DFT results

- Mg and Si co-doped wurtzite GaN (8.33% and 8.33% of cation sites, respectively), (0001) film at +2% biaxial strain, one quasi-random Ga40Mg4Si4N48 cell: r2SCAN+rVV10 effective coordination number of N 3.8, mean bond length of N 1.943 Å
- AlN with dual cation substitution by Zn (8.33%) and Ti (8.33%) in the layered-hexagonal (h-BN-type) phase, layers held planar, clamped to the wurtzite phase's (0001) plane at +2% biaxial strain, one quasi-random Al40Zn4Ti4N48 cell: r2SCAN+rVV10 effective coordination number of N 3.9, mean bond length of N 1.889 Å